When Y7Cu16GaO32 (P2) is calculated with HSE06, the ΔHf is -1.61 eV/atom.
When VAg₆Cl₈ (Fm3̄m, #225) is calculated with r²SCAN+rVV10, the ΔHf is -0.88 eV/atom.
We ran r2SCAN on VTi₂AlO₆ (R3, #146) and found that its ΔHf is -3.06 eV/atom.
When TlAgMgHgS4 (I-4) is calculated with r2SCAN, the ΔHf is -0.57 eV/atom.
When CoLi₅N₃ (C2/m, #12) is calculated with r2SCAN, the ΔHf is -0.42 eV/atom.
When Cu₆BaSi₂ (Cmcm, #63) is calculated with r2SCAN, the ΔHf is -0.13 eV/atom.
When CuNd₂CsSe₃S (Cmcm, #63) is calculated with HSE06, the ΔHf is -1.75 eV/atom.
When In₃Hf₂Sc₇Sr₂C₂O₂N (P4mm, #99) is calculated with r2SCAN, the ΔHf is -1.34 eV/atom.
We ran r2SCAN on Pb2Ir2O7 (Fd-3m) and found that its ΔHf is -1.10 eV/atom.
When BeBaO₂ (Cmce, #64) is calculated with HSEsol, the ΔHf is -2.85 eV/atom.
When Ti₉Gd₁₅O₄₀ (Pm, #6) is calculated with r2SCAN, the ΔHf is -3.62 eV/atom.
When Hf27CuC26 (Fm-3m) (no spin) is calculated with r2SCAN, the ΔHf is -1.02 eV/atom.
When ScAlO3 (P63/mmc) is calculated with HSE06, the ΔHf is -3.42 eV/atom.
When Al₃Ga₂Rh₄ (I4/mmm, #139) is calculated with r2SCAN, the ΔHf is -0.89 eV/atom.
When Sc₁₈Cs₂S₂₁ (P6̄2m, #189) is calculated with r2SCAN, the ΔHf is -2.09 eV/atom.
When Pt₄BaSb₆ (R3̄, #148) is calculated with r²SCAN+rVV10, the ΔHf is -0.69 eV/atom.
We ran HSE06+D3 on GaAuS₂ (Ibam, #72) and found that its ΔHf is -0.52 eV/atom.
We ran r2SCAN on Ti₆ZrHfN₈ (Fm3̄m, #225) and found that its ΔHf is -1.89 eV/atom.
We ran HSE06 on CuGa₂O₆As (C2/c, #15) and found that its ΔHf is -1.50 eV/atom.
When Ga₂Ge₂O₇ (P1̄, #2) is calculated with r2SCAN, the ΔHf is -1.91 eV/atom.
We ran r²SCAN+rVV10 on NiAs-type VTe and found that its ΔHf is -0.63 eV/atom.
We ran r²SCAN+rVV10 on Li3Sr2Bi (R-3m) and found that its ΔHf is -0.36 eV/atom.
We ran r²SCAN+rVV10 on La2Th (P6/mmm) and found that its ΔHf is 0.05 eV/atom.
When TiHfCN (R3m, #160) is calculated with r2SCAN, the ΔHf is -1.49 eV/atom.
When Re₆La₄O₁₉ (I23, #197) is calculated with r²SCAN+rVV10, the ΔHf is -2.51 eV/atom.
We ran r2SCAN on Ga₅GeBiAs₃ (Cm, #8) and found that its ΔHf is -0.22 eV/atom.
When Mg2Ge3O8 (Pmn21) is calculated with HSE06, the ΔHf is -2.07 eV/atom.
We ran r2SCAN on MgGa2GeP4 (I-4) and found that its ΔHf is -0.43 eV/atom.
We ran r2SCAN on In₁₂Tl₂Mg₅Si₅Sb₄P₂₀ (C2, #5) and found that its ΔHf is -0.38 eV/atom.
When HgAl9 (P4/nmm) (no spin) is calculated with r2SCAN, the ΔHf is 0.04 eV/atom.
We ran r²SCAN+U+rVV10 on NiN₂O₆ (P2₁/c, #14) and found that its ΔHf is -0.59 eV/atom. Experimentally, NiN2O6 (phase not stated) has a formation enthalpy of -99.2 kcal/mol (298 K).
We ran r2SCAN on PbSnO4 (Pbcn) and found that its ΔHf is -1.37 eV/atom.